{"compound": "interfacial diffusion of Pd at the Cu(111)/TaN(0001) coincidence interface with N-terminated WC-type TaN", "system": "lattices matched 4:3 by surface cells, in-plane rotation 30°, TaN lattice strained to fit by -0.6% and -0.6%", "method": "DFT-r2SCAN", "remark": "this method missed its lab check; an idealized interface", "energy difference between substitutional Pd and the most stable state of Pd there [eV]": 0.00, "ΔE(Pd_Cu–V_Cu) vs. the lowest-energy Pd configuration there [eV]": 0.40}